Computed values

single bismuth atom on the (111) face of rhodium; r2SCAN+rVV10 (remark: this method missed its lab check on barriers; the slab's magnetism may be an artefact); hopping diffusion barrier in the easiest direction 0.178 eV
single rhodium atom on the (100) face of silver; RPBE (remark: the same calculation in r2SCAN+rVV10 missed its lab check on barriers); hopping diffusion barrier in the easiest direction 0.892 eV; barrier for exchange with a surface atom 0.403 eV
one Mo adatom on the Au(111) surface biaxially compressed by 1.5%; PBEsol (remark: not checked against measurements; the adatom is metastable, as it's lower once it enters or rearranges the surface); hopping diffusion barrier in the easiest direction 0.065 eV
a single Sb adatom on Si(100)-(2×1), with one Cl on each dimer atom; rev-vdW-DF2 (remark: the same calculation in r2SCAN+rVV10 missed its lab check on barriers; the adatom is metastable, as it's lower once it enters or rearranges the surface); hopping diffusion barrier in the easiest direction 0.035 eV; hopping diffusion barrier in the second easiest direction 0.046 eV
a single W adatom on Cu(100) with a quarter monolayer of N; RPBE (remark: not checked against measurements; the adatom is metastable, as it's lower once it enters or rearranges the surface; the added element's arrangement is assumed); hopping diffusion barrier in the easiest direction 1.877 eV
one Ti adatom on the Ir(111) surface biaxially compressed by 3%; r2SCAN+rVV10 (remark: not checked against measurements); hopping diffusion barrier in the easiest direction 0.350 eV
single hafnium atom on the (100) face of palladium; PBEsol (remark: the same calculation in r2SCAN+rVV10 missed its lab check on barriers); hopping diffusion barrier in the easiest direction 1.408 eV; barrier for exchange with a surface atom 0.594 eV
single Ti adatom on unpassivated W-terminated WC(0001); RPBE (remark: the same calculation in r2SCAN+rVV10 missed its lab check on barriers); hopping diffusion barrier in the easiest direction 0.134 eV
a single Pb adatom on W(100); r2SCAN+rVV10 (remark: this method missed its lab check on barriers; the program warned about an electronic state; the slab's magnetism may be an artefact); hopping diffusion barrier in the easiest direction 0.868 eV; barrier for exchange with a surface atom 1.793 eV
a single Ta adatom on Mo(100); r2SCAN+rVV10 (remark: this method missed its lab check on barriers; the slab's magnetism may be an artefact); hopping diffusion barrier in the easiest direction 1.202 eV; barrier for exchange with a surface atom 1.520 eV
one Co adatom on the Ta(110) surface biaxially compressed by 3%; RPBE (remark: not checked against measurements; functionals disagree on its spin); hopping diffusion barrier in the easiest direction 0.489 eV
a single Pt adatom on Al(111) under 1.5% of biaxial compression; r2SCAN+rVV10 (remark: not checked against measurements); hopping diffusion barrier in the easiest direction 0.101 eV; barrier for exchange with a surface atom 0.572 eV